## Pd (space group Fm-3m)
GGA-PBE results
electronic density of states near the Fermi level (within about 0.2 eV): 2.245 states/eV per atom
mean carrier speed at the Fermi energy: 2.748 10⁵ m/s
arithmetic mean of the Voigt and Reuss shear moduli: 42.83 GPa
VRH Young's modulus: 118.5 GPa
elastic stiffness c11: 200.8 GPa
elastic stiffness c12: 153.1 GPa
expt.: shear modulus = 48.3 GPa, Young's modulus = 113 GPa (291 K), C11 = 227.1 GPa (fcc, 298 K), C12 = 176.04 GPa (single crystal, 300 K)

## TaNb2C3 (space group R32), -1.5% uniaxial strain along [0001]
GGA-PBEsol results
electronic density of states near the Fermi level (within about 0.2 eV): 0.796 states/eV per atom
energy difference ΔE with respect to the unstrained lattice: 5.629 meV per atom
uniaxial normal stress (compression negative): -10.53 GPa

## tantalum niobium nitride TaNb3N4 (space group Pmmm)
WC results
electronic density of states near the Fermi level (within about 0.2 eV): 0.421 states/eV per atom

## cadmium gold oxide Cd2Au2O5 (space group P-3m1)
PBE+D3(BJ) results
electronic density of states near the Fermi level (within about 0.2 eV): 0.569 states/eV per atom

## cubic BaPbO3 (space group Pm-3m)
r²SCAN results
remark: doubtful
electronic density of states near the Fermi level (within about 0.2 eV): 0.091 states/eV per atom

## W2Rh3Co3 (space group Amm2), +2% uniaxial strain along [001]
GGA-PBEsol results
electronic density of states near the Fermi level (within about 0.2 eV): 0.674 states/eV per atom
spin polarisation in the vicinity of the Fermi level: -8.79 %
largest single-site spin moment (m_max): 0.561 Bohr magnetons
uniaxial normal stress (compression negative): 7.542 GPa

## LiZnAuSn intermetallic (space group F-43m)
LDA results
electronic density of states near the Fermi level (within about 0.2 eV): 0.222 states/eV per atom
mean carrier speed at the Fermi energy: 10.96 10⁵ m/s

## niobium molybdenum nitride NbMoN2 (space group P-3m1), -1.5% uniaxial strain along [0001]
r²SCAN results
electronic density of states near the Fermi level (within about 0.2 eV): 0.385 states/eV per atom
mean carrier speed at the Fermi energy: 6.161 10⁵ m/s
energy difference ΔE with respect to the unstrained lattice: 5.329 meV per atom
uniaxial normal stress (compression negative): -10.62 GPa

## LaRh3B (space group Pm-3m), +0.75% uniaxial strain along [001]
GGA-PBE results
electronic density of states near the Fermi level (within about 0.2 eV): 0.720 states/eV per atom

## fcc Ni, +1.5% biaxial strain in the (001) plane
r²SCAN results
electronic density of states near the Fermi level (within about 0.2 eV): 1.337 states/eV per atom
mean carrier speed at the Fermi energy: 3.299 10⁵ m/s
spin polarisation in the vicinity of the Fermi level: -78.09 %
largest single-site spin moment (m_max): 0.748 Bohr magnetons
expt.: unstrained Ni (fcc, Fm-3m): ordered moment = 0.6 μB (for Ni, 0 K, neutron diffraction)

## CoNi intermetallic (space group Pm-3m)
GGA-PBEsol results
electronic density of states near the Fermi level (within about 0.2 eV): 1.786 states/eV per atom
mean carrier speed at the Fermi energy: 2.193 10⁵ m/s
spin polarisation in the vicinity of the Fermi level: -79.67 %
largest single-site spin moment (m_max): 1.656 Bohr magnetons
relative total energy (P2/m phase taken as zero): 168.7 meV per atom
expt.: CoNi (Fm-3m): ordered moment = 1.8 μB (for Co, neutron diffraction)

## TiHI (space group P63/mmc)
GGA-PBE results
electronic density of states near the Fermi level (within about 0.2 eV): 0.989 states/eV per atom
spin polarisation in the vicinity of the Fermi level: 99.64 %
largest single-site spin moment (m_max): 1.308 Bohr magnetons